Computed values

## In₃Mg₁₂Rh in P4/mmm, In-site Ga (site 2 of 2), site fraction 1/6
optPBE-vdW results
remark: doubtful: it includes the strain energy of another functional's geometry
substitution energy E_sub: 0.0 eV

## Br₄MoO in I4, O-site Cl, site fraction 1/5
rVV10 results
substitution energy E_sub: 2.1 eV

## pyrite-type O₂Ru, O-site P, site fraction 1/32
HSE06 hybrid DFT results
substitution energy E_sub: 2.2 eV

## NpSi₃ in P4/mmm, Np-site Sr, site fraction 1/8
PET-OMat-S (machine-learned potential) results
substitution energy E_sub: 2.2 eV

## NbS₇SeSn₃ in P3m1, Sn-site Ga (site 3 of 3), site fraction 1/9
rVV10 results
substitution energy E_sub: 0.5 eV

## C₂N₄Nb₃Zr₃ in P4mm, Nb-site Pb (site 1 of 3), site fraction 1/12
PET-OMAD-S (machine-learned potential) results
substitution energy E_sub: 5.4 eV

## Ge₂TaTiV₂ in P4mm, Ta-site Sc, site fraction 1/4
r²SCAN+SOC results
substitution energy E_sub: -0.7 eV

## Cu3AsSe4 in I-42m, B substituting for Cu (site 1 of 2), 1 in 12
MACE-MPA-0 (machine-learned potential) results
substitution energy E_sub: 0.5 eV

## shcherbinaite (O₅V₂), O-site Ge (1-fold site), site fraction 1/20
vdW-DF results
remark: doubtful: it includes the strain energy of another functional's geometry
substitution energy E_sub: 3.1 eV

## L12 NbRu₃ in Pm-3m, Nb-site Pb, site fraction 1/8
r²SCAN-L results
remark: doubtful: it includes the strain energy of another functional's geometry
substitution energy E_sub: 2.8 eV

## ordered Cd₀.₅Hg₀.₅Se in I-42d, Se-site As, site fraction 1/16
HSE06 hybrid DFT results
substitution energy E_sub: 2.0 eV

## CuGePSe in R3m, Se-site Sb, site fraction 1/13
DFT-LDA results
remark: doubtful: it includes the strain energy of another functional's geometry
substitution energy E_sub: 1.4 eV

## ordered In₀.₅Ga₀.₃₇₅Al₀.₁₂₅N in Cmm2, In-site Pb (site 3 of 3), site fraction 1/8
r²SCAN+D3(BJ) results
remark: doubtful: it includes the strain energy of another functional's geometry
substitution energy E_sub: 2.4 eV

## MgFe2 in Fd-3m, Pb substituting for Mg, 1 in 8
DFT (PBEsol) results
substitution energy E_sub: 0.8 eV

## NiAs-type CoSb, Sb-site Bi, site fraction 1/16
HSE06 hybrid DFT results
substitution energy E_sub: 0.9 eV

## CuNiRuTa in Pmmm, Ta-site Ti, site fraction 1/8
DFT (PBEsol) results
substitution energy E_sub: -0.7 eV

## Ag₃Al₃Cu in I4mm, Ag-site Pb (next to 4 Ag, 5 Al and 4 Cu), site fraction 1/15
DFT (PBEsol) results
substitution energy E_sub: 1.6 eV

## C₃NbTi₅ in C2/m, Ti-site Mg (site 2 of 4), site fraction 1/20
r2SCAN meta-GGA results
substitution energy E_sub: 2.1 eV

## InLa₂O₆Sc in P2₁/c, In-site Zr, site fraction 1/4
r²SCAN+rVV10 results
remark: doubtful: it includes the strain energy of another functional's geometry
substitution energy E_sub: -3.1 eV

## TaRuAu in I4mm, Ni substituting for Au, 1 in 9
DFT-LDA results
substitution energy E_sub: 0.3 eV

## InSSb in C2/m, S-site O, site fraction 1/12
r²SCAN+D3(BJ) results
substitution energy E_sub: -0.9 eV

## VW2Ge3Si3 in I4mm, Al substituting for Ge (next to 1 Ge, 4 Si, 1 V and 4 W), 1 in 12
DFT (PBEsol) results
substitution energy E_sub: -0.2 eV

## BaKO₆Ta₂ in I4/mmm, O-site N, site fraction 1/18
r2SCAN meta-GGA results
substitution energy E_sub: 2.8 eV

## Bi₄CaLa₃ in Pm-3m, La-site Sr, site fraction 1/12
r2SCAN meta-GGA results
substitution energy E_sub: 1.2 eV